Relaxed structures from a DFT study of Fe on Mg's site in MgO (Fm-3m)

They can include metastable forms and reference structures, such as a clean host or a free molecule. Learned potentials proposed many of the starting structures, and made any amorphous part.

A periodic cell (FeMg79O80, charge -1, net moment 3 μB), relaxed in HSE06:
160
Lattice="4.2038 8.4076 -8.4076 8.4076 8.4076 4.2038 8.4076 -8.4076 4.2038" pbc="T T T"
Mg 4.204 6.332 -6.333
O 6.306 6.304 -6.305
Mg 6.283 8.403 -6.328
O 8.421 8.407 -6.293
O 8.394 2.113 -4.205
Mg 10.537 2.075 -4.204
O 2.102 4.204 -4.204
Mg 4.202 4.207 -4.206
O 6.305 4.206 -4.204
Mg 8.409 4.201 -4.206
O 10.499 4.218 -4.204
O 4.203 6.295 -4.19
Mg 6.3 6.309 -4.207
O 8.405 6.306 -4.204
Mg 10.505 6.306 -4.205
O 6.315 8.407 -4.19
Mg 8.402 8.407 -4.207
O 10.511 8.408 -4.201
O 8.405 10.509 -4.204
Mg 10.505 10.509 -4.205
O 10.498 12.597 -4.204
Mg 6.306 0 -2.102
O 8.394 0 -2.093
Mg 10.537 0 -2.13
O 2.103 2.103 -2.103
Mg 4.201 2.098 -2.097
O 6.306 2.104 -2.102
Mg 8.411 2.098 -2.108
O 10.508 2.103 -2.101
Mg 12.607 2.08 -2.124
O 14.712 2.101 -2.103
O 4.204 4.202 -2.101
Mg 6.306 4.204 -2.102
O 8.408 4.202 -2.103
Mg 10.513 4.201 -2.106
O 12.611 4.218 -2.091
Mg 14.709 4.2 -2.106
O 6.306 6.304 -2.102
Mg 8.407 6.301 -2.104
O 10.51 6.307 -2.104
Mg 12.611 6.306 -2.097
O 14.712 6.307 -2.102
Mg 16.819 6.309 -2.097
Mg 6.306 8.408 -2.102
O 8.41 8.408 -2.106
Mg 10.512 8.408 -2.102
O 12.614 8.408 -2.103
Mg 14.713 8.408 -2.104
Mg 8.407 10.514 -2.104
O 10.51 10.508 -2.104
Mg 12.611 10.509 -2.097
O 14.711 10.508 -2.102
Mg 16.818 10.507 -2.097
Mg 10.514 12.614 -2.105
O 12.611 12.598 -2.091
Mg 14.709 12.615 -2.106
O 12.612 0.002 -1.978
Mg 6.308 -2.107 0
O 8.408 -2.102 -0.002
Mg 10.514 -2.098 -0.004
Fe 0 0 0
O 2.226 0.002 0.002
Mg 4.225 0 0.001
O 6.31 0 0.003
Mg 8.411 0 -0.006
O 10.497 0 0.013
Mg 12.61 0 0.021
Mg 2.08 2.08 -0.004
O 4.218 2.113 0.001
Mg 6.308 2.107 0
O 8.408 2.102 -0.003
Mg 10.514 2.098 -0.003
O 12.61 2.113 0.014
Mg 14.707 2.098 -0.004
Mg 4.203 4.202 0.002
O 6.307 4.206 0
Mg 8.41 4.206 0.001
O 10.51 4.204 0
Mg 12.609 4.202 -0.001
O 14.712 4.201 0
Mg 16.816 4.206 -0.002
Mg 6.312 6.31 0.004
O 8.409 6.295 -0.014
Mg 10.506 6.309 0.003
O 12.611 6.306 0.003
Mg 14.711 6.301 0
O 16.801 6.294 -0.001
Mg 18.94 6.328 0.004
Mg 8.409 8.408 -0.021
O 10.522 8.408 -0.013
Mg 12.608 8.408 0.006
O 14.709 8.408 -0.003
Mg 16.794 8.408 -0.001
O 18.793 8.406 -0.002
Mg 10.505 10.506 0.004
O 12.611 10.509 0.003
Mg 14.711 10.514 0
O 8.407 8.406 1.978
O 4.204 -4.204 2.102
Mg 6.31 -4.207 2.106
O 8.408 -4.19 2.091
Mg 10.505 -4.207 2.106
Mg 4.201 -2.099 2.097
O 6.308 -2.1 2.102
Mg 8.409 -2.101 2.097
O 10.509 -2.1 2.104
Mg 12.612 -2.107 2.104
Mg 6.306 0 2.104
O 8.405 0 2.104
Mg 10.507 0 2.102
O 12.609 0 2.106
Mg 4.2 2.098 2.097
O 6.308 2.1 2.102
Mg 8.408 2.101 2.097
O 10.509 2.1 2.104
Mg 12.612 2.107 2.104
O 14.713 2.104 2.102
O 4.204 4.204 2.102
Mg 6.31 4.207 2.107
O 8.408 4.19 2.091
Mg 10.506 4.207 2.106
O 12.612 4.206 2.103
Mg 14.713 4.204 2.102
O 16.815 4.206 2.101
O 6.307 6.306 2.103
Mg 8.412 6.328 2.124
O 10.511 6.305 2.101
Mg 12.608 6.31 2.108
O 14.713 6.304 2.102
Mg 16.818 6.31 2.097
O 18.916 6.305 2.103
Mg 10.483 8.408 2.13
O 12.625 8.408 2.093
O 8.409 -6.181 4.206
Mg 8.408 -4.182 4.204
O 10.521 -4.19 4.204
O 8.408 -2.095 4.204
Mg 10.515 -2.101 4.205
O 12.614 -2.101 4.204
Mg 8.408 0 4.204
O 10.508 0 4.201
Mg 12.617 0 4.207
O 14.704 0 4.19
O 8.408 2.095 4.204
Mg 10.514 2.101 4.205
O 12.614 2.102 4.204
Mg 14.719 2.099 4.207
O 16.816 2.113 4.19
Mg 8.408 4.182 4.204
O 10.52 4.19 4.204
Mg 12.61 4.207 4.206
O 14.714 4.202 4.204
Mg 16.817 4.201 4.206
O 8.406 6.181 4.202
Mg 10.482 6.332 4.204
O 12.625 6.295 4.205
O 12.598 0 6.293
Mg 14.736 0.004 6.328
O 14.713 2.104 6.305
Mg 16.816 2.075 6.333

A periodic cell (FeMg79O80, net moment 4 μB), relaxed in HSE06:
160
Lattice="4.2038 8.4076 -8.4076 8.4076 8.4076 4.2038 8.4076 -8.4076 4.2038" pbc="T T T"
Mg 4.204 6.309 -6.293
O 6.304 6.308 -6.307
Mg 6.303 8.408 -6.308
O 8.414 8.408 -6.3
O 8.4 2.106 -4.205
Mg 10.497 2.099 -4.204
O 2.102 4.204 -4.204
Mg 4.203 4.204 -4.202
O 6.304 4.206 -4.204
Mg 8.406 4.204 -4.205
O 10.511 4.2 -4.204
O 4.203 6.302 -4.197
Mg 6.306 6.307 -4.202
O 8.409 6.304 -4.204
Mg 10.51 6.305 -4.204
O 6.31 8.408 -4.198
Mg 8.408 8.408 -4.204
O 10.511 8.408 -4.203
O 8.409 10.511 -4.204
Mg 10.51 10.51 -4.204
O 10.511 12.616 -4.204
Mg 6.306 0 -2.102
O 8.402 0 -2.098
Mg 10.511 0 -2.104
O 2.101 2.1 -2.101
Mg 4.206 2.1 -2.102
O 6.306 2.103 -2.102
Mg 8.406 2.1 -2.102
O 10.51 2.1 -2.103
Mg 12.611 2.099 -2.089
O 14.712 2.1 -2.103
O 4.203 4.202 -2.1
Mg 6.306 4.204 -2.102
O 8.408 4.202 -2.103
Mg 10.51 4.202 -2.102
O 12.611 4.2 -2.103
Mg 14.713 4.202 -2.102
O 6.306 6.305 -2.102
Mg 8.408 6.303 -2.104
O 10.511 6.304 -2.104
Mg 12.611 6.305 -2.102
O 14.711 6.304 -2.103
Mg 6.306 8.408 -2.102
O 8.41 8.408 -2.105
Mg 10.512 8.408 -2.104
O 12.613 8.408 -2.104
Mg 14.711 8.408 -2.105
Mg 8.409 10.512 -2.104
O 10.511 10.511 -2.104
Mg 12.611 10.511 -2.102
O 14.711 10.511 -2.103
Mg 10.51 12.613 -2.102
O 12.611 12.616 -2.103
Mg 14.713 12.613 -2.102
O 12.611 0 -2.044
Mg 6.308 -2.104 0.001
O 8.408 -2.104 0.001
Mg 10.508 -2.101 0.002
Fe 0 0 0
O 2.159 0 0
Mg 4.22 0 0.001
O 6.308 0 0.002
Mg 8.407 0 0.001
O 10.504 0 0.007
Mg 12.61 0 0.016
Mg 2.115 2.099 0
O 4.211 2.106 0.001
Mg 6.308 2.104 0.001
O 8.408 2.104 0.001
Mg 10.508 2.101 0.002
O 12.61 2.106 0.007
Mg 14.713 2.1 0.002
Mg 4.206 4.204 0.001
O 6.307 4.206 0.001
Mg 8.408 4.204 -0.002
O 10.51 4.204 0
Mg 12.611 4.204 0.002
O 14.712 4.202 -0.001
Mg 16.813 4.204 -0.001
Mg 6.306 6.307 -0.002
O 8.409 6.302 -0.007
Mg 10.511 6.307 -0.002
O 12.611 6.304 -0.001
Mg 14.711 6.303 -0.001
O 16.808 6.302 -0.001
Mg 18.904 6.309 0
Mg 8.409 8.408 -0.016
O 10.515 8.408 -0.007
Mg 12.612 8.408 -0.001
O 14.711 8.408 -0.002
Mg 16.799 8.408 -0.001
O 18.86 8.408 0
Mg 10.511 10.508 -0.002
O 12.611 10.511 -0.001
Mg 14.711 10.512 -0.001
O 8.408 8.407 2.045
O 4.204 -4.204 2.102
Mg 6.306 -4.206 2.102
O 8.408 -4.208 2.103
Mg 10.509 -4.206 2.102
Mg 4.206 -2.101 2.103
O 6.308 -2.104 2.103
Mg 8.408 -2.103 2.102
O 10.508 -2.104 2.104
Mg 12.611 -2.104 2.104
Mg 6.308 0 2.105
O 8.406 0 2.104
Mg 10.507 0 2.104
O 12.609 0 2.105
Mg 4.206 2.101 2.103
O 6.308 2.104 2.103
Mg 8.408 2.103 2.102
O 10.508 2.104 2.104
Mg 12.611 2.104 2.104
O 14.713 2.103 2.102
O 4.204 4.204 2.102
Mg 6.306 4.206 2.102
O 8.408 4.208 2.103
Mg 10.509 4.206 2.102
O 12.611 4.206 2.103
Mg 14.713 4.204 2.102
O 16.816 4.206 2.1
O 6.307 6.308 2.103
Mg 8.408 6.309 2.089
O 10.509 6.308 2.103
Mg 12.613 6.307 2.102
O 14.713 6.305 2.102
Mg 16.813 6.307 2.102
O 18.918 6.308 2.101
Mg 10.508 8.408 2.104
O 12.617 8.408 2.098
O 8.408 -6.31 4.204
Mg 8.408 -4.2 4.204
O 10.508 -4.208 4.204
O 8.408 -2.104 4.204
Mg 10.509 -2.103 4.204
O 12.61 -2.104 4.204
Mg 8.408 0 4.204
O 10.508 0 4.203
Mg 12.611 0 4.204
O 14.709 0 4.198
O 8.408 2.104 4.204
Mg 10.509 2.103 4.204
O 12.61 2.104 4.204
Mg 14.713 2.1 4.202
O 16.816 2.106 4.197
Mg 8.408 4.2 4.204
O 10.508 4.208 4.204
Mg 12.613 4.204 4.205
O 14.715 4.202 4.204
Mg 16.816 4.204 4.202
O 8.408 6.31 4.204
Mg 10.522 6.309 4.204
O 12.619 6.302 4.205
Mg 12.609 -2.101 6.305
O 12.605 0 6.3
Mg 14.716 0 6.308
Mg 12.609 2.101 6.305
O 14.714 2.1 6.307
Mg 16.816 2.098 6.293

A periodic cell (FeMg79O80, charge +1, net moment 5 μB), relaxed in HSE06:
160
Lattice="4.2038 8.4076 -8.4076 8.4076 8.4076 4.2038 8.4076 -8.4076 4.2038" pbc="T T T"
Mg 4.204 6.286 -6.286
O 6.299 6.311 -6.312
Mg 6.325 8.408 -6.287
O 8.413 2.094 -4.204
Mg 10.49 2.122 -4.204
O 2.102 4.204 -4.204
Mg 4.204 4.201 -4.201
O 6.304 4.204 -4.205
Mg 8.405 4.207 -4.204
O 10.517 4.199 -4.204
O 4.204 6.313 -4.209
Mg 6.308 6.303 -4.201
O 8.407 6.306 -4.207
Mg 10.509 6.309 -4.205
O 6.297 8.408 -4.21
Mg 8.411 8.408 -4.203
O 10.508 8.408 -4.206
O 8.407 10.509 -4.207
Mg 10.509 10.506 -4.205
O 10.517 12.617 -4.204
O 12.611 0 -2.157
Mg 6.306 0 -2.102
O 8.414 0 -2.11
Mg 10.49 0 -2.082
O 2.096 2.096 -2.096
Mg 4.207 2.104 -2.104
O 6.306 2.101 -2.102
Mg 8.405 2.104 -2.1
O 10.516 2.096 -2.108
Mg 12.611 2.122 -2.082
O 14.707 2.096 -2.108
O 4.202 4.204 -2.1
Mg 6.306 4.204 -2.102
O 8.409 4.204 -2.103
Mg 10.507 4.208 -2.1
O 12.611 4.199 -2.109
Mg 14.715 4.208 -2.1
O 6.306 6.307 -2.102
Mg 8.407 6.305 -2.105
O 10.508 6.306 -2.102
Mg 12.611 6.309 -2.101
O 14.713 6.306 -2.101
Mg 6.306 8.408 -2.102
O 8.406 8.408 -2.106
Mg 10.511 8.408 -2.106
O 12.609 8.408 -2.1
Mg 14.709 8.408 -2.103
O 16.821 8.408 -2.093
Mg 8.407 10.511 -2.105
O 10.508 10.51 -2.102
Mg 12.611 10.506 -2.101
O 14.713 10.51 -2.101
Mg 10.507 12.608 -2.1
O 12.611 12.617 -2.109
Mg 14.715 12.608 -2.1
Mg 6.309 -2.103 0
O 8.411 -2.102 -0.001
Mg 10.508 -2.104 0.004
Fe 0 0 0
O 2.047 0 0
Mg 4.229 0 0
O 6.31 0 -0.002
Mg 8.407 0 0.003
O 10.519 0 -0.006
Mg 12.611 0 0.025
Mg 2.121 2.122 0
O 4.199 2.094 0
Mg 6.309 2.103 0
O 8.411 2.102 -0.001
Mg 10.508 2.104 0.004
O 12.612 2.094 -0.005
Mg 14.715 2.104 0.003
Mg 4.207 4.207 0
O 6.307 4.204 0.001
Mg 8.408 4.201 -0.003
O 10.509 4.204 0
Mg 12.611 4.207 0.003
O 14.712 4.204 -0.001
Mg 16.812 4.201 0
Mg 6.304 6.303 -0.003
O 8.407 6.313 0.005
Mg 10.511 6.304 -0.004
O 12.608 6.306 0.001
Mg 14.71 6.305 0
O 16.82 6.313 0
Mg 18.898 6.286 0
Mg 8.408 8.408 -0.025
O 10.5 8.408 0.006
Mg 12.612 8.408 -0.003
O 14.709 8.408 0.002
Mg 16.79 8.408 0
O 18.972 8.408 0
Mg 10.511 10.511 -0.004
O 12.608 10.509 0.001
Mg 14.71 10.511 0
O 4.204 -4.204 2.102
Mg 6.304 -4.2 2.1
O 8.408 -4.209 2.109
Mg 10.512 -4.2 2.1
Mg 4.207 -2.104 2.104
O 6.306 -2.102 2.101
Mg 8.408 -2.098 2.101
O 10.511 -2.102 2.102
Mg 12.611 -2.103 2.105
O 4.198 0 2.093
Mg 6.31 0 2.103
O 8.41 0 2.1
Mg 10.508 0 2.106
O 12.613 0 2.106
Mg 4.207 2.104 2.104
O 6.306 2.102 2.101
Mg 8.408 2.098 2.101
O 10.511 2.102 2.102
Mg 12.611 2.103 2.105
O 14.713 2.101 2.102
O 4.204 4.204 2.102
Mg 6.304 4.2 2.1
O 8.408 4.209 2.109
Mg 10.512 4.2 2.1
O 12.61 4.204 2.103
Mg 14.713 4.204 2.102
O 16.816 4.204 2.101
O 6.312 6.311 2.108
Mg 8.408 6.286 2.082
O 10.503 6.311 2.108
Mg 12.614 6.303 2.1
O 14.713 6.307 2.102
Mg 16.812 6.303 2.104
O 18.923 6.311 2.096
Mg 10.529 8.408 2.082
O 12.605 8.408 2.11
O 8.408 8.408 2.157
O 8.408 -6.36 4.204
Mg 8.408 -4.178 4.204
O 10.502 -4.209 4.204
O 8.408 -2.099 4.204
Mg 10.51 -2.098 4.205
O 12.612 -2.102 4.207
Mg 8.408 0 4.204
O 10.511 0 4.206
Mg 12.608 0 4.203
O 14.722 0 4.21
O 8.408 2.099 4.204
Mg 10.51 2.098 4.205
O 12.612 2.102 4.207
Mg 14.711 2.104 4.201
O 16.815 2.094 4.209
Mg 8.408 4.178 4.204
O 10.502 4.209 4.204
Mg 12.614 4.201 4.204
O 14.715 4.204 4.205
Mg 16.815 4.207 4.201
Mg 10.529 6.286 4.204
O 12.606 6.313 4.204
O 8.408 6.36 4.204
Mg 12.608 -2.104 6.304
Mg 14.694 0 6.287
Mg 12.608 2.104 6.304
O 14.72 2.096 6.312
Mg 16.815 2.122 6.286

A periodic cell (FeMg79O80, charge +2, net moment 4 μB), relaxed in HSE06:
160
Lattice="4.2038 8.4076 -8.4076 8.4076 8.4076 4.2038 8.4076 -8.4076 4.2038" pbc="T T T"
Mg 4.203 6.277 -6.278
O 6.293 6.319 -6.32
Mg 6.358 8.408 -6.302
O 8.401 2.099 -4.204
Mg 10.456 2.109 -4.204
O 2.102 4.204 -4.204
Mg 4.202 4.201 -4.199
O 6.297 4.211 -4.208
Mg 8.399 4.207 -4.206
O 10.533 4.183 -4.204
O 4.203 6.332 -4.22
Mg 6.309 6.305 -4.204
O 8.407 6.304 -4.211
Mg 10.506 6.315 -4.206
O 6.28 8.408 -4.228
Mg 8.415 8.408 -4.209
O 10.509 8.408 -4.208
O 8.407 10.511 -4.211
Mg 10.506 10.5 -4.206
O 10.533 12.633 -4.204
O 12.611 0 -2.31
Mg 6.306 0 -2.102
O 8.405 0 -2.108
Mg 10.457 0 -2.096
O 2.09 2.089 -2.089
Mg 4.216 2.108 -2.105
O 6.306 2.106 -2.102
Mg 8.396 2.108 -2.099
O 10.522 2.089 -2.115
Mg 12.61 2.13 -2.074
O 14.7 2.088 -2.117
O 4.201 4.207 -2.1
Mg 6.306 4.207 -2.102
O 8.41 4.207 -2.104
Mg 10.505 4.206 -2.102
O 12.609 4.185 -2.127
Mg 14.715 4.205 -2.101
O 6.306 6.313 -2.102
Mg 8.408 6.3 -2.114
O 10.507 6.305 -2.103
Mg 12.609 6.315 -2.097
O 14.707 6.301 -2.103
Mg 16.802 6.301 -2.104
Mg 6.306 8.408 -2.102
O 8.403 8.408 -2.121
Mg 10.515 8.408 -2.113
O 12.603 8.408 -2.095
Mg 14.703 8.408 -2.102
O 16.81 8.407 -2.094
Mg 8.408 10.515 -2.114
O 10.507 10.51 -2.103
Mg 12.609 10.5 -2.097
O 14.707 10.514 -2.103
Mg 16.802 10.514 -2.104
Mg 10.505 12.609 -2.102
O 12.608 12.63 -2.127
Mg 14.715 12.611 -2.101
Mg 8.409 8.408 -0.084
Mg 6.314 -2.106 0
O 8.415 -2.105 -0.001
Mg 10.506 -2.103 0.002
Fe 0 0 0
O 2.088 0 -0.001
Mg 4.251 0 0
O 6.316 0 -0.001
Mg 8.404 0 0.002
O 10.536 0 -0.021
Mg 2.155 2.109 0
O 4.21 2.099 0
Mg 6.314 2.106 0
O 8.415 2.105 -0.001
Mg 10.506 2.103 0.002
O 12.61 2.076 -0.016
Mg 14.716 2.103 -0.001
Mg 4.212 4.207 0.002
O 6.314 4.211 0.004
Mg 8.409 4.201 -0.004
O 10.51 4.204 0
Mg 12.61 4.206 0.004
O 14.705 4.197 -0.004
Mg 16.807 4.2 -0.002
Mg 6.303 6.305 0.001
O 8.409 6.332 0.017
Mg 10.513 6.304 -0.002
O 12.604 6.303 0.001
Mg 14.705 6.301 0
O 16.809 6.309 0
Mg 18.864 6.299 0
O 10.483 8.408 0.021
Mg 12.615 8.408 -0.002
O 14.703 8.408 0.001
Mg 16.768 8.408 0
O 18.931 8.408 0
Mg 10.513 10.511 -0.002
O 12.604 10.512 0.001
Mg 14.705 10.514 0
Mg 12.61 0 0.084
O 4.204 -4.204 2.102
Mg 6.304 -4.203 2.101
O 8.41 -4.222 2.127
Mg 10.514 -4.201 2.102
Mg 4.217 -2.107 2.104
O 6.312 -2.107 2.103
Mg 8.41 -2.092 2.097
O 10.512 -2.102 2.103
Mg 12.611 -2.107 2.114
O 4.209 0 2.094
Mg 6.316 0 2.102
O 8.415 0 2.095
Mg 10.504 0 2.113
O 12.615 0 2.121
Mg 4.217 2.107 2.104
O 6.312 2.107 2.103
Mg 8.41 2.092 2.097
O 10.512 2.102 2.103
Mg 12.611 2.107 2.114
O 14.713 2.095 2.102
O 4.204 4.204 2.102
Mg 6.304 4.203 2.101
O 8.41 4.222 2.127
Mg 10.514 4.201 2.102
O 12.608 4.201 2.104
Mg 14.713 4.2 2.102
O 16.818 4.201 2.1
O 6.319 6.319 2.117
Mg 8.409 6.277 2.074
O 10.497 6.318 2.115
Mg 12.623 6.3 2.099
O 14.713 6.302 2.102
Mg 16.803 6.3 2.105
O 18.929 6.318 2.088
Mg 10.562 8.408 2.096
O 12.614 8.408 2.108
O 8.408 8.408 2.31
O 8.408 -6.512 4.204
O 10.486 -4.225 4.204
Mg 8.408 -4.12 4.204
O 8.407 -2.089 4.204
Mg 10.512 -2.093 4.206
O 12.612 -2.103 4.211
Mg 8.408 0 4.204
O 10.51 0 4.208
Mg 12.604 0 4.209
O 14.739 0 4.228
O 8.408 2.089 4.204
Mg 10.513 2.093 4.206
O 12.612 2.103 4.211
Mg 14.71 2.103 4.204
O 16.816 2.076 4.22
Mg 8.408 4.12 4.204
O 10.486 4.225 4.204
Mg 12.62 4.2 4.206
O 14.722 4.197 4.208
Mg 16.817 4.206 4.199
Mg 10.563 6.299 4.204
O 12.618 6.309 4.204
O 8.408 6.512 4.204
Mg 14.661 0 6.302
O 14.726 2.088 6.32
Mg 16.816 2.13 6.278

A periodic cell (FeMg79O80, charge +1, net moment 5 μB), relaxed in HSE06:
160
Lattice="4.2038 8.4076 -8.4076 8.4076 8.4076 4.2038 8.4076 -8.4076 4.2038" pbc="T T T"
Mg 4.204 6.286 -6.287
O 6.3 6.311 -6.313
Mg 6.325 8.408 -6.288
O 8.413 2.095 -4.205
Mg 10.491 2.122 -4.205
O 2.102 4.204 -4.205
Mg 4.204 4.201 -4.201
O 6.305 4.204 -4.206
Mg 8.405 4.207 -4.205
O 10.518 4.199 -4.205
O 4.204 6.313 -4.21
Mg 6.308 6.303 -4.202
O 8.407 6.306 -4.208
Mg 10.509 6.31 -4.205
O 6.298 8.408 -4.211
Mg 8.411 8.408 -4.204
O 10.508 8.408 -4.207
O 8.407 10.509 -4.208
Mg 10.509 10.506 -4.206
O 10.518 12.616 -4.205
O 12.612 0 -2.158
Mg 6.306 0 -2.103
O 8.415 0 -2.111
Mg 10.491 0 -2.084
O 2.096 2.096 -2.097
Mg 4.207 2.104 -2.105
O 6.306 2.101 -2.103
Mg 8.405 2.104 -2.101
O 10.516 2.096 -2.109
Mg 12.612 2.122 -2.083
O 14.707 2.096 -2.109
O 4.203 4.204 -2.101
Mg 6.306 4.204 -2.103
O 8.409 4.204 -2.104
Mg 10.508 4.208 -2.101
O 12.611 4.199 -2.11
Mg 14.715 4.208 -2.101
O 6.306 6.307 -2.103
Mg 8.408 6.305 -2.106
O 10.509 6.306 -2.103
Mg 12.611 6.31 -2.102
O 14.713 6.306 -2.102
Mg 6.306 8.408 -2.103
O 8.406 8.408 -2.107
Mg 10.511 8.408 -2.107
O 12.609 8.408 -2.101
Mg 14.71 8.408 -2.104
O 16.821 8.408 -2.094
Mg 8.408 10.511 -2.106
O 10.509 10.51 -2.103
Mg 12.611 10.506 -2.102
O 14.713 10.51 -2.102
Mg 10.508 12.607 -2.101
O 12.611 12.616 -2.11
Mg 14.715 12.607 -2.101
Mg 6.31 -2.103 -0.001
O 8.411 -2.102 -0.002
Mg 10.508 -2.104 0.003
Fe 0.001 0 -0.002
O 2.047 0 -0.001
Mg 4.23 0 -0.001
O 6.31 0 -0.003
Mg 8.407 0 0.002
O 10.519 0 -0.007
Mg 12.612 0 0.024
Mg 2.122 2.122 -0.001
O 4.199 2.095 -0.001
Mg 6.31 2.103 -0.001
O 8.411 2.101 -0.002
Mg 10.508 2.104 0.003
O 12.612 2.095 -0.006
Mg 14.716 2.105 0.002
Mg 4.207 4.207 -0.001
O 6.308 4.204 0
Mg 8.408 4.201 -0.004
O 10.51 4.204 -0.001
Mg 12.612 4.207 0.002
O 14.712 4.204 -0.002
Mg 16.813 4.201 -0.001
Mg 6.304 6.303 -0.004
O 8.408 6.313 0.004
Mg 10.512 6.304 -0.005
O 12.609 6.306 0
Mg 14.71 6.305 -0.001
O 16.821 6.313 -0.001
Mg 18.898 6.286 -0.001
Mg 8.408 8.408 -0.027
O 10.501 8.408 0.005
Mg 12.613 8.408 -0.004
O 14.71 8.408 0.001
Mg 16.791 8.408 -0.001
O 18.973 8.408 -0.001
Mg 10.512 10.512 -0.005
O 12.609 10.509 0
Mg 14.71 10.51 -0.001
O 4.204 -4.204 2.101
Mg 6.305 -4.2 2.099
O 8.409 -4.209 2.108
Mg 10.512 -4.2 2.099
Mg 4.208 -2.104 2.103
O 6.307 -2.102 2.1
Mg 8.409 -2.098 2.1
O 10.511 -2.102 2.101
Mg 12.612 -2.103 2.104
O 4.199 0 2.092
Mg 6.31 0 2.102
O 8.411 0 2.099
Mg 10.509 0 2.105
O 12.614 0 2.105
Mg 4.208 2.104 2.103
O 6.307 2.102 2.1
Mg 8.409 2.098 2.1
O 10.511 2.102 2.101
Mg 12.612 2.103 2.104
O 14.714 2.101 2.101
O 4.204 4.204 2.101
Mg 6.305 4.2 2.099
O 8.409 4.209 2.108
Mg 10.512 4.2 2.099
O 12.611 4.204 2.102
Mg 14.714 4.204 2.101
O 16.817 4.204 2.099
O 6.313 6.311 2.107
Mg 8.408 6.285 2.081
O 10.504 6.311 2.107
Mg 12.615 6.303 2.099
O 14.714 6.307 2.101
Mg 16.813 6.303 2.103
O 18.924 6.311 2.095
Mg 10.529 8.408 2.081
O 12.605 8.408 2.109
O 8.408 8.408 2.156
O 8.408 -6.36 4.203
Mg 8.408 -4.177 4.203
O 10.502 -4.209 4.203
O 8.408 -2.099 4.203
Mg 10.511 -2.098 4.204
O 12.613 -2.101 4.206
Mg 8.408 0 4.203
O 10.512 0 4.205
Mg 12.609 0 4.202
O 14.722 0 4.209
O 8.408 2.099 4.203
Mg 10.511 2.098 4.204
O 12.613 2.101 4.206
Mg 14.712 2.104 4.2
O 16.816 2.095 4.208
Mg 8.408 4.177 4.203
O 10.502 4.209 4.203
Mg 12.615 4.201 4.203
O 14.715 4.203 4.204
Mg 16.816 4.207 4.199
Mg 10.529 6.286 4.203
O 12.607 6.313 4.203
O 8.408 6.36 4.203
Mg 12.608 -2.104 6.303
Mg 14.695 0 6.285
Mg 12.609 2.104 6.303
O 14.72 2.096 6.311
Mg 16.816 2.122 6.285
